{"compound": "CuAuI₄", "space_group": "P2/c, #13", "system": "ISPIN = 1", "method": "HSE06", "E_f [eV/atom]": -0.2}
{"compound": "scandium selenite (Sc₂(SeO₃)₃)", "space_group": "P6₃/m, #176", "method": "r2SCAN+rVV10", "mass per unit volume [g/cm3]": 3.69, "formation energy with respect to competing phases [meV/atom]": -16, "cohesion energy [eV/atom]": 4.99}
{"compound": "Na3Mo2Br9", "space_group": "P-62m", "method": "r2SCAN+rVV10", "mass per unit volume [g/cm3]": 4.19, "formation energy with respect to competing phases [meV/atom]": 63, "cohesion energy [eV/atom]": 3.20}
{"compound": "ordered K₀.₅Na₀.₅VO₃", "space_group": "C2/c, #15", "method": "r2SCAN+U", "net spin moment [Bohr magnetons per atom]": 0.0}